the gas-phase reaction Ru(cyclo[CHCHCHCHN])(EtCp) + C6H5OH → Ru(OC6H5)(EtCp) + cyclo[CHCHCHCHNH] (second reactant: a molecular model of a phenolic hydroxyl; surface modeled: an oxidised carbon mask, or a resist) was studied in transition-state theory with Eckart tunneling on PBE0-D3(BJ)//ωB97X-D3(BJ) (remark: not checked against measurements), where its log10 of the rate constant in cm³ molecule⁻¹ s⁻¹ (100 °C, high-pressure limit) equals -27.9, its log10 of the rate constant in cm³ molecule⁻¹ s⁻¹ (200 °C, high-pressure limit) equals -25.3, its log10 of the rate constant in cm³ molecule⁻¹ s⁻¹ (300 °C, high-pressure limit) equals -23.7 and its log10 of the rate constant in cm³ molecule⁻¹ s⁻¹ (400 °C, high-pressure limit) equals -22.5.

Within transition-state theory on optB88-vdW//r2SCAN+rVV10 (no better than guessing on published processes), the initial uptake of tetrakis(dimethylamido)hafnium after the inhibitor thiophene (100 Pa; a layer with a one-molecule gap in each cell wherever it stays) on bare W(110) vs. a-HfO₂ (6.7 OH/nm²) (precursor supplied at 10 Pa) (remark: r2SCAN+rVV10 missed its lab check on sticking probabilities; first steps on ideal surfaces, not a film's selectivity; one patch of a glass that a learned potential made; this approach missed its lab check on selectivity; uptake on W(110) is rough) is found to have a log10 of the uptake rate on W(110) over that on HfO2 (150 °C) of -4.3, a log10 of the uptake rate on W(110) over that on HfO2 (250 °C) of -5.5 and a log10 of the uptake rate on W(110) over that on HfO2 (350 °C) of -6.3.

the gas-phase reaction Pt(CH2CHCH2)2 → Pt(CH2CHCH2) + CH2CHCH2 was studied in a collision-limit estimate on ωB97M(2)//PBE0-D3(BJ) with Lindemann falloff (remark: not checked against measurements), where its log10 of an upper bound on the rate constant in s⁻¹ (300 °C, in 100 Pa of N2) equals -17.1.

Within scalar-relativistic LDA, a neutral Si atom interacting with a neutral Cr atom in vacuum (lowest-energy electronic solution found, vs. two non-interacting atoms) (remark: not checked against measurements) is found to have an interaction energy (1.6 Å apart) of 1.517 eV, an interaction energy (1.8 Å apart) of -1.156 eV and an interaction energy (2 Å apart) of -2.056 eV.

Within r2SCAN+rVV10, a Cl atom (in C2H5Cl2HfO2; bonded to Hf; one of 2 alike) of the adsorbed product of the step O-HfCl3* + glycol → O-HfCl2(OCH2CH2OH)* + HCl (earlier: HfCl4 binds at O-H and loses Cl as HCl) on α-cristobalite SiO2(101) with 4.9 single silanols per nm² (coverage 0.61 per nm²) (remark: the product may have lower forms) is found to have a bond length Cl-Hf of 2.36 Å and a height above the adsorbate-free surface's top heavy atom of 3.0 Å.

aqueous-phase HCl attack cleaving the Ge–N linkage of the Ge(OH)₃-NH₂ cluster representing an oxidized germanium nitride surface (3 additional explicit water molecules, 1 M preassociated etchant, associative pathway) was studied in r2SCAN-D4/SMD//B3LYP-D4 (remark: this method missed its lab check; the change with temperature is unreliable), where its log10 of the Eyring rate per bond in s⁻¹ (80 °C, 1 mol/L of preassociated etchant) equals 6.7.

Within r2SCAN, interstitial N neighboring interstitial N (Nᵢ–Nᵢ) in 4H-SiC (P6₃mc) (polytype 4H, defect charge 0, C position with 4-fold Si coordination at 1.89 Å) is found to have a Bader charge of C (one atom 2.7 Å from the defect's centre) of -2.77 e, a Bader charge of Si (one atom 2.7 Å from the defect's centre) of 2.84 e, a Bader charge of Si (one atom 2.8 Å from the defect's centre) of 2.71 e, a Bader charge of Si (one atom 3.1 Å from the defect's centre) of 2.77 e, a Bader charge of C (one atom 3.2 Å from the defect's centre) of -2.75 e and a Bader charge of Si (one atom 3.4 Å from the defect's centre) of 2.77 e.

Within PBEsol, a 4-atom Ni cluster on hydroxylated α-Al2O3(0001), with 15.3 bridging OH per nm² (lowest form found, unreacted with the surface) (remark: the same calculation in r2SCAN+rVV10 missed its lab check; may include a change of the surface itself; a cluster changed between flat and heaped in this method; the flat form isn't level) is found to have a binding energy per atom against isolated adatoms (positive if bound) of 1.54 eV, an energy to detach one atom as an isolated adatom of 2.43 eV, an energy per atom relative to the bulk metal of 2.43 eV, a binding energy per atom against free atoms (positive if bound) of 3.03 eV and an energy to split into adsorbed clusters of 2 and 2 atoms of 2.51 eV.

TS2 for Ge–Si cleavage in Ge(GeH₃)₂(OH)-SiH₃ (SiGe cluster model) by F⁻ in water (3 further explicit waters, etchant at 1 mol/L, direct path with no adduct; at this point: H transfer) was studied in ωB97M-V/SMD//B3LYP-D4, where its intrinsic atomic orbital charge on the central Ge equals 0.95 e and its intrinsic atomic orbital charge on the leaving Si equals -0.02 e.

Within HSE06 on r2SCAN geometries, an In atom (neighbours O at 2.06, 2.09, 2.10, 2.10 and 2.32 Å; nearest metal Zn at 2.85 Å; 2.62 Å from the defect) at interstitial H (charge 0; as H on metal; nearest metals Zn at 2.2 Å, In at 2.5 Å, In at 2.6 Å, In at 2.9 Å and Zn at 3.0 Å) in amorphous indium zinc oxide with an atomic In:Zn ratio of 1:2 (remark: a learned potential made the glass; the structure isn't a minimum in HSE06; this form is never the stable one in HSE06) is found to have a net s spin on the atom (in its PAW sphere) of -0.003 electrons, a net p spin on the atom (in its PAW sphere) of -0.003 electrons and a net d spin on the atom (in its PAW sphere) of 0.001 electrons.

Within rev-vdW-DF2, the dissociation of MoO₂(NH)* into MoO₂* and NH* on Mo/N-terminated β-Mo₂N(001) is found to have a Mo-N distance in the transition state (breaking bond) of 2.79 Å, a magnitude of the transition state's imaginary frequency (rigid slab) of 142 cm-1, a net Bader charge on the adsorbate in the transition state of -1.62 e and a zero-point correction to the forward barrier of -0.03 eV.

Within r2SCAN, an In atom (bonded to 5 O at 2.09 to 2.36 Å) in amorphous mixed oxide of indium, gallium and zinc in the atomic proportions 3:1:2 (defect-free, melt-quenched sample 4) (remark: such values missed their lab check, which had only other elements; a learned potential made the glass) is found to have a quadrupole coupling C_Q of ¹¹⁵In of -239 MHz and a field-gradient asymmetry η of 0.11.

Within RPBE ΔSCF on r2SCAN+rVV10 geometries, a surface Co atom (bonded to 7 Si, and to Al of the adsorbate; 0.6 Å below the adsorbate-free surface's top heavy atom) beside intact adsorbed AlCl3 on (111)-oriented CoSi₂ with a bare surface ending in the atomic planes Si, Co, Si (surface concentration Γ = 0.91 nm⁻²) (remark: its lab check passed, but had no case like this) is found to have a core-level Co 2p3/2 binding-energy shift (relative to the substrate's own line) of 0.17 eV.

Within scalar-relativistic PBE0, a neutral F atom interacting with a neutral Cr atom in vacuum (lowest-energy electronic solution found, vs. two non-interacting atoms) (remark: not checked against measurements) is found to have an interaction energy (1.5 Å apart) of -3.282 eV.

Within PBEsol on r2SCAN+rVV10 geometries, anatase TiO₂:Sc,P (1 Sc and 1 P at Ti sites, 8-formula-unit cell) (lowest-energy ordering found, mechanically free, monoclinic Cm, ideal anatase axes chosen so that a ≤ b) (remark: not checked against measurements) is found to have a mean Born effective charge of Ti along a of 6.81 e, a mean Born effective charge of Ti along b of 5.93 e, a mean Born effective charge of Ti along c of 4.83 e, a mean Born effective charge of Sc along a of 3.48 e, a mean Born effective charge of Sc along b of 3.83 e and a mean Born effective charge of Sc along c of 5.20 e.

Ir₃Si (I4/mcm) was studied in rev-vdW-DF2, where its shortest Ir-Ir distance equals 2.721 Å and its shortest Ir-Si distance equals 2.429 Å.

Within optB88-vdW//r2SCAN+rVV10, MoF6 adsorbed on non-crystalline RuO₂ skin on Ru(0001) carrying 3.8 OH groups per nm² (native oxide of ruthenium, modelled) (1.57 nm² periodic slab model) (remark: not checked against measurements; a structure isn't fully relaxed; its electronic state is in doubt; one patch of a glass that a learned potential made; the reference surface relaxed to a lower form) is found to have a molecular adsorption energy (negative if bound) of -1.35 eV.

2H-WSe2 (P63/mmc) with Nb on 4.17% of the W sites (6.7×10²⁰ cm⁻³) (bulk layered crystal, periodic array of neutral dopants, at the undoped r2SCAN+rVV10 lattice, no spin-orbit coupling) was studied in HSE06 on r2SCAN+rVV10 geometries (remark: this method missed its lab check; the sampled k-points may miss some valleys), where its optical effective mass of the holes equals 0.780 m_e and its unscreened plasma energy equals 1.09 eV.

A C atom (in C10H9Co2O4; bonded to 2 C and 2 Co) of reacted dicobalt hexacarbonyl tert-butylacetylene (split into C10H9Co2O4 (on Al and Ru), 2 × CO (on Ru) and H (on Ru)) on clean RuAl(110) slab (surface concentration Γ = 1.00 nm⁻²) was studied in RPBE ΔSCF on r2SCAN+rVV10 geometries (remark: not checked against measurements; other products may be lower), where its core-level C 1s binding-energy shift (relative to C bonded to 2 C and 2 Co in gaseous CCTBA, after adding the adsorbate-free surface's work function) equals -2.16 eV.

Within r2SCAN, the coincidence interface of Ir(111) with O-terminated α-quartz SiO2(0001) (matched at 13:4 surface cells, rotated by 13.9°, SiO2 strained by -0.4% and -0.4%) (remark: not checked against measurements; an idealized interface; the partner has distorted; the bare oxygen-rich face may have a lower form) is found to have a work of cleaving inside the Ir, leaving its interfacial layer attached of 5.17 J/m².

An O atom (bonded to 1 In, 1 Ga and 1 Zn; 2.53 Å from the defect) at interstitial H (charge -1; as a hydroxyl; nearest metals Ga at 2.5 Å, Ga at 2.6 Å, In at 2.8 Å, Ga at 3.1 Å and Ga at 3.1 Å) in amorphous mixed oxide of indium, gallium and zinc in the atomic proportions 2:1:1 was studied in r2SCAN (remark: such values missed their lab check; a learned potential made the glass; it may ionize in a larger cell; metals trap two of the electrons, and in HSE06 such forms are almost never as stable as charge +1; includes a lasting rearrangement of the glass), where its quadrupole coupling C_Q of ¹⁷O equals 4.79 MHz and its field-gradient asymmetry η equals 0.82.

Within ωB97M(2)//PBE0-D3(BJ), the gas-phase reaction InCl3 + H2O → InCl2(OH) + HCl (remark: not checked against measurements) is found to have a reaction enthalpy at 298 K of 75.7 kJ/mol.

An ordered monolayer of the carboxylic acid C9H18O2 (R-COOH → RCOO* + ½ H2, R = octyl) on clean Co(0001) was studied in optB88-vdW on rev-vdW-DF2 geometries (remark: this kind of calculation missed its lab check), where its packing density with the lowest energy per molecule (out of 3.81, 4.76 and 5.44) equals 4.76 molecules/nm².

the gas-phase electron-impact dissociative ionization MoH₂F + e⁻ → F⁺ + MoH₂ + 2e⁻ was studied in B2GP-PLYP-D3(BJ)//ωB97X-D3(BJ) (remark: not checked against measurements), where its thermochemical threshold energy at 0 K equals 22.57 eV.